First-principles data

[LAK with a full core hole on r2SCAN geometries] low-density a-InGaZnO4 (ρ = 5.24 g/cm³), O atom (neighbours Ga at 1.82 Å (which has 4 O), Ga at 1.91 Å (4 O), Ga at 1.92 Å (4 O); 1.84 Å from the defect) at an O vacancy (charge +2; the missing O was bonded to 1 In and 2 Ga; nearest metals Ga at 1.9 Å, Ga at 2.2 Å, In at 2.7 Å, Ga at 3.2 Å and Zn at 3.5 Å), smeared by 1 eV, energy axis anchored to the peak position measured for ZnO (remark: such values missed their lab check; a learned potential made the glass): onset of the O K-edge absorption (where the cross-section reaches 0.25 Mb) = 532.22 eV, centroid of the O K-edge absorption (over 528 to 548 eV) = 538.99 eV, peak energy of the O K-edge absorption (1st of 4 peaks) = 533.3 eV, peak energy of the O K-edge absorption (2nd of 4 peaks) = 535.3 eV, peak energy of the O K-edge absorption (3rd of 4 peaks) = 538.7 eV, peak energy of the O K-edge absorption (4th of 4 peaks) = 541.9 eV